First-principles data

According to PBE0-D3(BJ)//ωB97X-D3(BJ), gaseous Ni(NH2)⁺ (triplet, cation of: amidonickel) (remark: the singlet is spin-contaminated, so the true gap is probably about twice this) has a singlet–triplet electronic energy gap (ES − ET) of 0.26 eV. At the ωB97M-V//ωB97X-D3(BJ) level, gaseous Ru(NH2)2 (name: diamidoruthenium) (remark: not checked against measurements; a structure keeps a stray imaginary mode) shows an anion vertical electron detachment energy (VEDE) of 1.21 eV. According to harmonic transition-state theory on optB88-vdW//rev-vdW-DF2, the reaction Co(acac)2* + H* → Co(acac)* + Hacac* on Si-terminated CoSi2(111) (Hacac: acetylacetone (enol), acac: acetylacetonate) (remark: the same calculation in rev-vdW-DF2 missed its lab check on barriers; a lower path, on which other bonds change too, may exist; only an estimate, as no saddle converged) has a 200 °C forward rate constant per site at unit coverages, log10(k/s⁻¹) of 5.3, a 300 °C forward rate constant per site at unit coverages, log10(k/s⁻¹) of 7.2, a 400 °C forward rate constant per site at unit coverages, log10(k/s⁻¹) of 8.5 and a log₁₀(k_−1/s⁻¹), reverse step, per site with θ = 1 for each reacting adsorbate, T = 300 °C of 5.2. According to scalar-relativistic PBE0, an isolated neutral I–Hf atom pair (lowest electronic state found, head-on collision, by centre-of-mass energy) (remark: not checked against measurements; lacks spin-orbit coupling, which matters here) has a r_min at 1 eV of 2.052 Å, a r_min at 3 eV of 1.974 Å, a r_min at 10 eV of 1.805 Å, a r_min at 30 eV of 1.574 Å and a r_min at 100 eV of 1.268 Å. At the optB88-vdW on rev-vdW-DF2 geometries level, an ordered monolayer of the carboxylic acid C13H26O2 (R-COOH → RCOO* + ½ H2, R = dodecyl) on bare Co(0001) surface (4.76 molecules per nm², 1 per cell) (remark: not checked against measurements) shows an energy of reaction per attached molecule starting from the unfunctionalised substrate and the gas (negative if downhill) of -2.50 eV. According to r²SCAN, cleavage on the (10-10) plane of Al2O3 in R-3c (corundum-type structure, cut between atomic planes 1.15 Å apart, with O outermost on both sides) (remark: not checked against measurements; may depend on the slab's thickness) has an ideal work of separation to form two surfaces relaxed with (1×1) periodicity of 4.93 J m⁻². According to scalar-relativistic r2SCAN, an isolated pair of neutral Br and I atoms (lowest electronic state found, relative to the separate atoms) (remark: not checked against measurements) has an interaction energy at a separation of 0.7 Å of 927.7 eV, an interaction energy at a separation of 0.8 Å of 564.4 eV, an interaction energy at a separation of 0.9 Å of 352.1 eV, an interaction energy at a separation of 1 Å of 228.2 eV, an interaction energy at a separation of 1.1 Å of 152.5 eV and an interaction energy at a separation of 1.2 Å of 103.3 eV. According to r²SCAN, substitutional Ni on the Si site in zinc-blende Si₀.₅Ge₀.₅ in F4̄3m, #216 (an ordered alloy, net spin 1 μB at charge +1 and 2 μB at charge 0) (remark: the same atoms are lower as another defect; the spin is unsure; this method missed its lab check) has a (+/0) thermodynamic transition level above the valence band edge of 0.05 eV and a (+/0) thermodynamic transition level below the conduction band edge of 0.73 eV. At the PBEsol + Boltzmann transport level, face-centred cubic iridium (100) with a thin melt-quenched IrO₂ cap layer (layer of 43 atoms per nm², mean of 2 samples, 118 Å² surface cell) (remark: the same calculation in r2SCAN missed its lab check; a learned potential made the layer) shows a 1 − p, with p the Fuchs specularity parameter (0 for specular reflection) of 0.898 and a one surface's contribution to (ρ − ρ0)d in a thick film of 6.59 μΩ cm nm. At the optB88-vdW//rev-vdW-DF2 level, the H-transfer step from adsorbed CH₃NC(CH₃)O to the Ru(101̄5) surface, CH₃NC(CH₃)O* → CH₃C(O)NCH₂* + H* (remark: the same calculation in rev-vdW-DF2 missed its lab check) shows an activation energy from the adsorbed reactant of 0.86 eV. At the GGA-PBEsol level, wurtzite AlN co-doped with Ca (16.7% of cation sites) and Ti (16.7% of cation sites) ((0001) film at +3% biaxial strain, one quasi-random Al32Ca8Ti8N48 cell) (remark: not checked against measurements) shows an open-circuit LA velocity along c, vL^D of 8.02 km s⁻¹. At the GGA-PBEsol level, rutile-structured TiO₂ with 1 aluminum substituted for titanium and 1 interstitially incorporated lithium per 8 formula units (lowest arrangement found, stress-free, space group P1, the ideal rutile cell's axes a ≤ b, single domain at 0 K and fixed strain) (remark: the same calculation in r2SCAN+rVV10 missed its lab check; the cell is polar, so this may be a frozen ferroelectric's response; undoped rutile TiO2 comes out much too soft) shows a mean static dielectric constant ε0 of 80.0, a total (electronic + ionic) dielectric constant along a of 53.8, a total (electronic + ionic) dielectric constant along b of 68.5 and a static permittivity parallel to the c axis of 118. According to rev-vdW-DF2, Mo in place of one Si atom 2.5 Å below the Ni/Si-terminated NiSi(111) surface (axes b < a < c) (remark: this method missed its lab check on pure metals; a whole plane shifted sideways, so it may depend on the slab's size) has a Mo-for-Si substitution energy vs. solid molybdenum and silicon of 2.23 eV and a ΔE_seg (this site minus the equivalent site at 4.9 Å depth) of -0.45 eV. According to r2SCAN+rVV10, tetrakis(dimethylamido)hafnium adsorbed on a full inhibitor layer of benzenethiol (bound by PhSH → C6H5* + S* + ½ H2; 2.0 per nm²), less one molecule per cell, on clean W(110) surface (1.48 nm² cell) (remark: not checked against measurements) has a molecular adsorption energy (negative if bound) of -1.72 eV. At the r2SCAN + T-matrix and Boltzmann transport level, a vacancy on O's site in beta-Ga2O3 in C2/m (threefold (two tetrahedral Ga neighbors) O site, neutral, averaged over directions) (remark: this method missed its lab check; a lower structure may have been missed; this charge state may not be the stable one) shows a phononic thermal conductivity at 300 K with 1 × 10¹⁷ defects per cubic centimeter of 18.7 W m-1 K-1, a κ_lat(300 K) at a defect concentration of 1×10¹⁸ cm⁻³ of 18.7 W m-1 K-1, a phononic thermal conductivity at 300 K with 1 × 10¹⁹ defects per cubic centimetre of 18.5 W m-1 K-1, a lattice heat conductivity for 1 × 10²⁰ defects per cubic centimetre at 300 K of 16.7 W m-1 K-1 and a κL at 300 K with 1 × 10²¹ defects/cm³ of 11.2 W m-1 K-1. According to r2SCAN+rVV10, SnS-structured monolayer GeSe (at -2% strain along the zigzag axis with the other axis held, relaxed from a polar start) (remark: not checked against measurements) has a valence band maximum relative to the vacuum above (at 0.80 of the way from Γ to X) of -4.849 eV and an E_CBM at wave vector 0.77 × ΓY w.r.t. the vacuum above the top surface of -3.449 eV. According to LDA on PBEsol geometries, randomly placed Mo vacancies in Mo5Si3 in I4/mcm (6.2 per 100 lattice sites, or 10% of the Mo sites) has a Fermi-level DOS per atom of 0.61 states/(eV atom). At the r2SCAN ΔSCF level, the metal atom (of those within 4 Å) whose 1s level changes most at interstitial H (charge +1) in amorphous mixed oxide of indium, gallium and zinc in the atomic proportions 3:1:2 (remark: not checked against measurements; a learned potential made the glass; without the cell's charged background, about 0.2 eV higher per unit of positive charge; some sites aren't minima in HSE06; some sites include a lasting rearrangement of the glass) shows a Ga 2p binding energy minus its mean value in the defect-free film (averaged over 6 Ga sites) of 0.02 eV, a minimum Ga 2p core-level binding-energy shift over 6 Ga sites (relative to the Ga mean in the defect-free film) of -0.48 eV, a highest gallium 2p binding-energy shift among the 6 sites occupied by gallium, with that element's mean in the defect-free film taken as zero of 0.56 eV, an In 3d binding energy minus its mean value in the defect-free film (averaged over 10 In sites) of 0.09 eV, a minimum In 3d core-level binding-energy shift over 10 In sites (relative to the In mean in the defect-free film) of -0.36 eV and a highest indium 3d binding-energy shift among the 10 sites occupied by indium, with that element's mean in the defect-free film taken as zero of 0.37 eV. According to GGA-PBEsol, the band of the antisymmetric deformation of CH3 bonded to Si (2 modes per cell) at the reacting site after the step N-H* + SiMe2(NMe2)2 → N-SiMe(NMe2)2* + CH4 on β-Si₃N₄(0001) with NH₂ and NH coverages of 6.0 and 6.0 nm⁻² (1.5 nm² cell) (remark: such values missed their lab check in r2SCAN+rVV10; the product may have lower forms) has an ω_harm (intensity-weighted mean) of 1385 cm^-1. At the r²SCAN level, an O atom (bonded to 4 In; 3.76 Å from the defect) at an O vacancy (charge 0; the missing O was bonded to 3 In; nearest metals In at 1.7 Å, In at 2.0 Å, In at 2.6 Å, Zn at 3.3 Å and In at 3.6 Å) in amorphous mixed oxide of indium, gallium and zinc in the atomic proportions 3:1:1 (remark: such values missed their lab check; a learned potential made the glass) shows an electric quadrupole coupling constant C_Q of the O-17 nucleus of -2.51 MHz and a quadrupolar asymmetry of 0.89. At the GGA-PBEsol level, the twin boundary on (112̄2) in WC-type MoP (remark: not checked against measurements) shows an interfacial work of separation of 3.83 J m⁻². According to GGA-PBEsol, centrosymmetric orthorhombic (Pbcn) Hf₀.₅Zr₀.₅O₂ with Ce dopants on 6.25% of the metal sites (clamped to the polar phase's (001) plane at 0% biaxial strain, in its own lowest orientation, one quasi-random Hf15Zr15Ce2O64 cell) (remark: not checked against measurements) has an energy relative to the polar orthorhombic Pca2_1 film of 96.6 meV per formula unit. According to TASK, O interstitial (O_i) near the interface, o-HfO₂(100) on a-SiO₂ (6.2 Å into the amorphous SiO2 from interface 2, bonded to 2 Si at charge 0, bonded to 2 Si at charge -2) (remark: one site in one model; the defect moves or rebonds away from this site; its depth differs with its charge; the same calculation in HSE06 missed its lab check) has an effective electron correlation energy, U_eff, of the defect in charge state -1 of -0.44 eV. According to a collision-limit estimate on CCSD(T)//PBE0-D3(BJ), the gas-phase reaction YMeCl2 → YCl2 + Me (remark: not checked against measurements) has a log₁₀ of the upper-bound high-pressure-limit rate coefficient in s⁻¹ at 200 °C of -13.8, a log₁₀ of the upper-bound high-pressure-limit rate coefficient in s⁻¹ at 300 °C of -8.4 and a log₁₀ of the upper-bound high-pressure-limit rate coefficient in s⁻¹ at 400 °C of -4.6.